{"formula": "OH-terminated α-cristobalite SiO2(101) bearing 4.9 single Si–OH groups per square nanometer", "case": "Sb atom (in C2H6OSSb; bonded to O and S, and to O of the surface) of the adsorbed product of the step O-Sb(OEt)2* + H2S → O-Sb(OEt)(SH)* + EtOH (earlier: Sb(OEt)3 binds at O-H and loses OEt as EtOH), surface concentration Γ = 0.61 nm⁻²", "xc": "r2SCAN on r2SCAN+rVV10 geometries", "remark": "the product may have lower forms", "ground-state q_Bader(Sb) [e]": 1.73}